Computed values

| crystal | symmetry | system | theory | remark | result |
|---|---|---|---|---|---|
| Mg2Cd5Te7 | R3m, #160 | uniaxially strained by -1.6% along [0001] | PET-OMat-S (machine-learned potential) | - | E_strained − E_unstrained 1.259 meV/atom; uniaxial normal stress (compression negative) -0.717 GPa |
| Ru6WTa5 | Immm, #71 | - | HSEsol | - | volume 15.2 Å3/atom |
| Ga4AlAsBi4 | Imm2, #44 | - | PET-OMat-S (machine-learned potential) | - | volume 31.6 Å3/atom |
| PtSSe | P63mc, #186 | - | LAK | - | calculated bandgap energy 0.80 eV |
| W2Zr5 | R-3m, #166 | - | PET-MAD-S 1.6 (machine-learned potential) | - | ΔHf 0.17 eV/atom |
| Cu4Pt3Co | C2/m, #12 | - | r2SCAN | - | magnetic moment per atom 0.26 μ_B/atom |
| TiP-type HfAs | - | biaxial ε∥ = +2%, (0001) plane | PET-OMat-S (machine-learned potential) | - | volume 20.4 Å3/atom |
| Nb4Pb4BiSb3 | I4mm | - | TM | doubtful: it includes the strain energy of another functional's geometry | ΔHf 0.14 eV/atom |
| In2Ag4Ca3 | C2/m, #12 | +2.4% axial strain along [100] at fixed cross-section | r2SCAN | - | average nearest-neighbor distance ⟨dNN⟩ 2.940 Å; shortest Ca nearest-neighbour distance 3.124 Å; longest center-to-vertex distance in the Ca coordination polyhedron 3.872 Å |
| CrUBa2O6 | P4/mmm, #123 | ordered, space group P4/mmm, 67% unlike pairs | PBEsol+SOC | - | largest single-site spin moment (m_max) 2.666 μ_B; maximum absolute m_orb over all atomic sites 0.684 μ_B; relative energy vs. Fm-3m ordering 74.51 meV/atom |
| MnCuRbTe2 | I-4m2, #119 | - | HSE12 | - | largest single-site spin moment (m_max) 4.479 μ_B |
| Ag2Ba3P4 | C2/m, #12 | - | PBEsol | without LO-TO splitting | highest phonon wavenumber at q = 0 (without LO–TO splitting) 332 1/cm |
| SnRu2Y3 | P4/mmm, #123 | - | PBEsol | - | softest optical mode frequency at q = 0 (negative if unstable) 67.75 1/cm |
| Sc6PtTe2 | P-62m | - | WC | - | calculated bandgap energy 0.00 eV |
| Mo6TaNb2 | C2/m, #12 | uniaxially strained by -1.5% along [100] | PET-OMat-S (machine-learned potential) | - | volume 16.5 Å3/atom |
| Zr2IClBr4 | Cm, #8 | - | rev-vdW-DF2 | doubtful: it relaxed to a cell whose proportions differ from the given one's by over 8% | volume 31.4 Å3/atom |